DFT results

Formula; Symmetry; Case; Theory; Result
Pt₃SnHfSe₁₀; P3m1, #156; under an applied pressure of 1.5 GPa; rVV10; DOS within ~0.4 eV of EF 0.218 states/eV per atom
AlWNb; Imma, #74; -; SCAN; DOS within ~0.4 eV of EF 0.625 states/eV per atom
WNb₃S₈; R3m, #160; -; PBEsol+SOC; DOS within ~0.4 eV of EF 0.575 states/eV per atom
CuZn₂CoMg₂; C2/m, #12; -; r2SCAN-L; "DOS within ~0.4 eV of EF 0.474 states/eV per atom; formation energy referenced to the R-3m phases of Mg₂CoZn₃ and Mg₂CoCu₃ -27.54 meV/atom"
Co₄YLa₃; Imm2, #44; -; r2SCAN meta-GGA; "DOS within ~0.4 eV of EF 0.600 states/eV per atom; spin polarization near EF 9.56 %; highest zone-center phonon frequency of the computed cell 311.1 1/cm; maximum atom-resolved spin moment 1.267 μ_B; formation energy referenced to the P63/mmc phases of LaCo and YCo 3.835 meV/atom"
BiRhMn; F-43m, #216; -; HSE03; "DOS within ~0.4 eV of EF 0.562 states/eV per atom; spin polarization near EF -5.36 %; maximum atom-resolved spin moment 4.430 μ_B"
HfMnSb₂; P-3m1, #164; -; HSE06 hybrid DFT; "DOS within ~0.4 eV of EF 0.263 states/eV per atom; spin polarization near EF -10.39 %; maximum atom-resolved spin moment 4.473 μ_B"
LaHf2Cu3In6; C2/m; -; HSE06 hybrid DFT; DOS within ~0.4 eV of EF 0.359 states/eV per atom
TaNiCo3Cu; R3m; -; r2SCAN+rVV10; "DOS within ~0.4 eV of EF 0.829 states/eV per atom; spin polarization near EF -43.32 %; maximum atom-resolved spin moment 1.617 μ_B; formation energy referenced to the F-43m phases of TaNiCu₄ and TaNiCo₄ 29.36 meV/atom"
Lu₃YB₄; Cm, #8; -; r2SCAN meta-GGA; "DOS within ~0.4 eV of EF 0.553 states/eV per atom; highest zone-center phonon frequency of the computed cell 935.2 1/cm; formation energy referenced to the Cmcm phases of YB and LuB 4.293 meV/atom"
ZrTi₄HfN₆; P4/mmm, #123; -; optB88-vdW; DOS within ~0.4 eV of EF 0.392 states/eV per atom
Ta2CoNi3; R-3m; -; DFT (PBEsol); "DOS within ~0.4 eV of EF 1.188 states/eV per atom; Hill shear modulus 118.4 GPa; aggregate Young's modulus Y (VRH) 307.9 GPa; highest zone-center phonon frequency of the computed cell 409.1 1/cm; VRH Poisson's ratio 0.300; speed of sound (longitudinal, polycrystalline) 5.580 km s⁻¹"